Calculated properties

Q: What does r²SCAN give for the (001) surface plane of Cu$_5$Ag$_4$ (space group I4/mmm)?
A: The electron work function is 4.19 eV.

Task: estimate the r2SCAN+D4 with independent particles and HSE06's gap, where absorption reaches 1 per μm result for YSb$_3$Te$_6$ (space group P2$_1$/m) (remark: by direct transitions alone, 0.22 eV above the indirect gap).
Answer: threshold energy hν for an absorption coefficient of 1 per micron 0.92 eV

Task: estimate the AMSET without the carriers' screening of phonons (r2SCAN's bands fitted to HSE06's, with spin-orbit coupling) result for 3R-molybdenum ditelluride (temperature: 900, bands: hse06, carriers: holes, doping: 19).
Answer: Seebeck coefficient calculated with AMSET at 900 K and a hole concentration of 10¹⁹ cm⁻³ 527 uV/K, maximum p-type power factor at 900 K from AMSET 55.4 μW/(cm K²), maximum p-type power factor along the best axis at 900 K from AMSET 80.5 μW/(cm K²), AMSET p-type PF_best/PF_worst at 900 K and the optimal doping for the best axis 14.2 and ZT_max (p-type, T = 900 K, κ$_{ph}$ assumed) 2.14

Q: What does anisotropic Eliashberg theory in r2SCAN give for Sc$_3$MgRh$_2$ (space group P4/mmm)?
A: The anisotropic Eliashberg T$_c$ (r2SCAN, with any spin-orbit correction) is 0.0 K.

Task: estimate the r2SCAN, for the best-conducting or the mean polarisation result for ScNb$_2$C$_3$ (space group P-3m1) (remark: above a zero of ε1 at 1.43 eV that is too damped to count).
Answer: lowest plasmon energy (best-conducting or mean polarization) 21.92 eV

Task: estimate the r²SCAN result for SrLaSi$_4$ (space group I-4m2).
Answer: E$_{form}$ -0.57 eV/atom

Task: estimate the r2SCAN+rVV10 result for Hf4ZnN2 (space group Cmcm).
Answer: E$_{form}$ -1.29 eV/atom

Q: What does r2SCAN+rVV10 give for β-cadmium diphosphide?
A: The bulk modulus is 65 GPa.

Task: estimate the r2SCAN+rVV10, harmonic result for ordered AgIn$_{0.5}$Ga$_{0.5}$Se$_2$ (space group I-4).
Answer: 1D u$_{rms}$(Ag) at 298 K (r2SCAN) 0.202 angstrom

Q: What does TASK give for CdBeSe2 (space group Pna21)?
A: The calculated energy difference ΔE$_g$ between the smallest direct and fundamental band gaps in TASK is 0.00 eV.

Q: What does AMSET (on r2SCAN's bands) give for Sr(NO3)2 (space group Pa-3)?
A: The μ$_n$ (photodiode) is 0.1 cm2/V·s and the μ$_h$ (photodiode) is 0.2 cm2/V·s.

Q: What does r2SCAN+U, with HSE06's ε∞ give for CaMo$_2$O$_4$ (space group Fd-3m)?
A: The highest phonon frequency at Γ with the non-analytical term correction is 618 cm^-1 and the greatest of the three principal refractive indices is 2.10.

Q: What does r²SCAN give for the (101) surface of BaPd2Sn (space group Pnma)?
A: The γ$_{surf}$ is 0.67 J/m2.

Q: What does harmonic phonons in HSE06 (with PBEsol+U's Born charges) give for Ca3Mo2O7 (space group Cmc21)?
A: The HSE06 rms displacement of O along one axis at 298 K is 0.083 angstrom and the HSE06 oxygen phonon band center is 409 cm^-1.

Q: What does the bands' velocities (r2SCAN, with PBEsol's spin-orbit correction) give for Ti2ReHg (space group Fm-3m) (spin-orbit: if heavy)?
A: The r2SCAN plasma frequency is 3.25 eV.

Task: estimate the r²SCAN result for the (110) surface plane of PbSi$_3$ (space group P-4m2).
Answer: γ$_{surf}$ 0.81 J/m2

Task: estimate the r2SCAN, Reuss's bound at 300 K result for ordered Cd$_{0.75}$Zn$_{0.25}$S (space group I-42m).
Answer: Reuss bulk modulus K$_R$ at room temperature (r2SCAN) 63.0 GPa

Task: estimate the r2SCAN, for the best-conducting or the mean polarisation result for Sc$_3$ZrO (space group P4/mmm) (remark: above a zero of ε1 at 1.00 eV that is too damped to count).
Answer: lowest plasmon energy (best-conducting or mean polarization) 7.73 eV

Q: What does r²SCAN give for stannite Cu$_2$CdSiTe$_4$ (temperature: 300, grain: 50)?
A: The κ$_L$,c(300 K) from DFT (r2SCAN) + phonon BTE is 4.11 W/(m·K).

Q: What does r²SCAN give for Na5AsSe4Br2 (space group Amm2)?
A: The ion-clamped dielectric constant (r²SCAN) is 3.69.

Q: What does Boltzmann equation in r2SCAN give for Ca$_3$UN$_4$ (space group I4/mmm)?
A: The average frequency-normalised phonon linewidth at room temperature (Boltzmann transport, r2SCAN) is 19.20 %.

Q: What does the bands' velocities (r2SCAN, with PBEsol's spin-orbit correction) give for LaPt$_3$Si (space group P4mm)?
A: The r2SCAN plasma frequency is 4.12 eV.

As measured, Cr2WO6 (P42/mnm) has an ordered moment of 2.1 μB (tetragonal, for Cr, neutron diffraction).
Q: What does r2SCAN+U+rVV10 give for inverse trirutile Cr2WO6 (space group P42/mnm)?
A: The max. atomic moment is 2.39 μ_B, the net magnetization is 0.00 T and the energetic preference for ferromagnetism over the lowest-lying alternative ordering is -11 meV per magnetic atom.

Task: estimate the Eliashberg theory (on r2SCAN's linear response, with PBEsol's spin-orbit correction) result for PaC (space group Fm-3m).
Answer: γ (r2SCAN, with SOC correction if any) 5.75 mJ/(mol K²), anisotropic Eliashberg T$_c$ (r2SCAN, with any spin-orbit correction) 7.2 K, electron-phonon mass enhancement parameter λ 0.63, T$_c$ from the isotropic Eliashberg equations using r2SCAN with any SOC correction applied 5.4 K, relative width of the superconducting gap distribution on the Fermi surface in r2SCAN, with any spin-orbit coupling correction 82 % and clean-limit London penetration depth (r2SCAN, with any spin-orbit correction) 46 nm

Q: What does HSE06 give for Zn4TeS3 (space group P-43m)?
A: The atomic volume is 22.1 Å3/atom.

Q: What does DD-r2SCANH with spin-orbit coupling give for MgCd2O3 (space group Cmc21)?
A: The E$_g$^dir − E$_g$ (DD-r2SCANH) is 0.00 eV.

Task: estimate the r2SCAN+rVV10 result for AuGe (space group P63/mmc) (no spin).
Answer: atomic volume 19.3 Å3/atom

Task: estimate the r2SCAN+rVV10 result for GaSiO$_3$ (space group P-31m).
Answer: crystallographic density D$_x$ 4.27 g/cm3, energy above the convex hull of competing phases 43 meV per atom and cohesive energy 5.79 eV/atom

Task: estimate the r2SCAN with independent particles and HSE06's gap result for Cs2IrOCl5 (space group Cmcm) (gap: HSE06, wavelength: 589, thickness: 500).
Answer: α(589 nm) 0.00 per μm, theoretical maximum solar cell efficiency for a film 500 nm thick 3.7 %, independent-particle electronic dielectric constant 3.43 and V$_d$ 16.0

Task: estimate the r²SCAN result for ScCu$_4$Si$_2$ (space group P4$_2$/mnm).
Answer: E$_{form}$ -0.37 eV/atom

Q: What does r²SCAN give for YRu$_2$Si$_2$ (space group I4/mmm)?
A: The crystallographic density D$_x$ is 6.97 g/cm3, the energy above the convex hull of competing phases is -171 meV per atom, the cohesive energy is 6.18 eV/atom and the DOS at E$_F$ is 0.42 per eV per atom.

Q: What does r²SCAN give for C14 Laves phase NbFe$_2$?
A: The max. atomic moment is 2.61 μ_B, the net magnetization is 1.26 T, the magnitude of the spin polarisation of the Fermi-level density of states is 44 % and the energetic preference for ferromagnetism over the lowest-lying alternative ordering is 25 meV per magnetic atom.